DFT-HSE06 predicts that Sb on Si's site next to interstitial N in diamond cubic Si (Fd-3m) (charge +1, spin 1/2, about Cs symmetry, nucleus: Si with 1 N at 1.73 Å and 2 Si at 2.29 Å, with the most spin) (remark: sensitive to the k-mesh) has a spin-up minus spin-down electron count in the atom's Voronoi cell of 0.422 electrons, a PAW-sphere s spin population of the atom of 0.019 electrons, a site-projected net spin of p character (PAW sphere) of 0.147 electrons and an integrated d spin density inside the atomic PAW sphere of 0.002 electrons.